crystal, symmetry, system, functional, surface energy [J/m2]
AlTa3C, "Cmcm, No. 63", (011) facet, r2SCAN, 2.77
C8O4Se2, "Pnnm, No. 58", (102) facet, r2SCAN+rVV10, 0.19
Sc2MgGe2, P4/mbm, (310) surface, r2SCAN, 1.32
KTl2BSe3, P21/m, (12-1) surface, r2SCAN+rVV10, 0.31
Cr7Mo, "R-3m, No. 166", (01-11) facet, r2SCAN, 2.96
aluminium antimonate, "Cmmm, No. 65", (010) facet, r2SCAN, 0.81
Al2AgLa, "Cmcm, No. 63", (130) facet, r2SCAN, 1.15
Rh6Mg5Ge, "Immm, No. 71", (001) facet, r2SCAN, 1.71